KSc$_2$Ti$_2$B$_6$O$_2$ in P$\bar{3}$m1, no. 164 was studied in r2SCAN, where its crystallographic density D$_x$ equals 3.96 g/cc, its ΔE vs. competing phases equals 98 meV atom⁻¹, its cohesion energy equals 6.26 eV atom⁻¹ and its total DOS at the Fermi energy equals 0.30 per eV per atom.
Cs$_2$Ga$_2$O(BO$_3$)$_2$ in P321, no. 150 was studied in r2SCAN, where its crystallographic density D$_x$ equals 4.19 g/cc, its ΔE vs. competing phases equals 18 meV atom⁻¹ and its cohesion energy equals 5.34 eV atom⁻¹.